Computed values

crystal & system & functional & remark & isotropic component of the tin-119 hyperfine tensor [MHz] & anisotropic part (A∥ − a)/2 of the ¹¹⁹Sn hyperfine interaction [MHz] \\
\hline
rutile tin dioxide & missing Sn atom (v$_{\mathrm{Sn}}$), charge -3, spin 1/2, about C1 symmetry, nucleus: Sn with 6 O at 1.93 to 2.12 Å, 2.1 Å from the atom with the most spin & HSE06 hybrid DFT & the isotropic part lacks core polarization & 155 & 6.06 \\